Computed values

In2SbI in P63mc, +2% biaxial strain in the (0001) plane; PBE+D3(BJ); relative change in the (0001) interplanar spacing: -1.456 %
ordered Hf0.8Zr0.2N in R-3m, No. 166, -1.5% (0001) biaxial strain; DFT (PBEsol); relative change in the (0001) interplanar spacing: 1.359 %
1T-PdTe2, +0.8% (0001) biaxial strain; DFT (PBEsol); relative change in the (0001) interplanar spacing: -0.907 %
GaAlN2 in P3m1, -1% biaxial strain in the (0001) plane; DFT (PBE); relative change in the (0001) interplanar spacing: 0.469 %
S4Se3Zn7 in R3m, No. 160, +1.6% (0001) biaxial strain; DFT (r2SCAN); relative change in the (0001) interplanar spacing: -0.927 %
AlInO6Sn2 in R3, No. 146, +0.5% (0001) biaxial strain; DFT (PBEsol); relative change in the (0001) interplanar spacing: -0.515 %
ordered Sc0.25In0.75N in P3m1, No. 156, -0.8% (0001) biaxial strain; DFT (PBEsol); relative change in the (0001) interplanar spacing: 0.785 %
ordered Sn0.25Si0.25Ge0.5 in P3m1, No. 156, +1.5% (0001) biaxial strain; DFT (PBEsol); relative change in the (0001) interplanar spacing: -0.470 %
Pt3Se4Te2 in P3m1, No. 156, -1% (0001) biaxial strain; rev-vdW-DF2; relative change in the (0001) interplanar spacing: 1.519 %
Ge2SbV in R3m, No. 160, +1.6% (0001) biaxial strain; DFT (PBEsol); relative change in the (0001) interplanar spacing: -1.141 %
HfN2V in P-6m2, No. 187, +2.4% (0001) biaxial strain; DFT (PBEsol); relative change in the (0001) interplanar spacing: -1.281 %
ordered CoSi0.25Ge0.75 in R3, No. 146, +2% (0001) biaxial strain; DFT (PBE); relative change in the (0001) interplanar spacing: -1.228 %